First-principles data

r2SCAN+U+rVV10 gives (NH4)2Co(H2P2O7)2·2H2O [P-1] an E above hull of 1 meV atom⁻¹ and a D_calc of 2.26 g cm⁻³.